Simulation summary

| compound | method | remark | result |
|---|---|---|---|
| a-HfSiO$_4$ covered by IrTi | r²SCAN | a learned potential made the glass | vacuum WF of the gate electrode with the dielectric removed 3.503 eV; unrelaxed work of adhesion 2.006 J m⁻² |
| a-Al$_2$O$_3$ covered by crystalline HfC, interfacial oxygen 4.5 nm⁻² | r²SCAN | a learned potential made the glass | vacuum WF of the gate electrode with the dielectric removed 4.809 eV |